* amorphous Ga-Zn-O with Ga:Zn = 1:1, O atom (bonded to 1 Ga and 2 Zn; 3.71 Å from the defect) at interstitial H (charge +1; as a hydroxyl; nearest metals Zn at 2.3 Å, Zn at 2.3 Å, Ga at 2.4 Å, Zn at 2.5 Å and Ga at 3.0 Å): DFT-r2SCAN (remark: such values missed their lab check; a learned potential made the glass) ¹⁷O quadrupolar coupling constant C_Q -3.69 MHz, asymmetry parameter of the nuclear quadrupole interaction 0.89